Simulation summary

r2SCAN+rVV10 predicts that Cs2MnAuS4 in Amm2 has a nearest neighbours (Mn–S) of 2.29 Å, a nearest neighbours (Au–S) of 2.36 Å and a nearest neighbours (Cs–S) of 3.44 Å.
r²SCAN predicts that Ta2PdAl3 in P6_3/mmc has a field gradient Vzz (Ta) of -8.17 ×10²¹ V/m², a field gradient's asymmetry (Ta) of 0.00, a quadrupole coupling size (Ta) of 626 MHz, a highest NQR line (Ta) of 134 MHz, a field gradient Vzz (Pd) of 5.95 ×10²¹ V/m² and a field gradient's asymmetry (Pd) of 0.00.